{"formula": "GaAs", "case": "Ru interstitial, charge +2, atom: As with 4 Ga at 2.49 to 2.50 Å and 1 Ru at 2.80 Å, 2.8 Å from the defect", "xc": "DFT (r2SCAN)", "ground-state q_Bader(As) [e]": -0.66, "defect-induced change in the Bader charge on arsenic [e]": 0.01}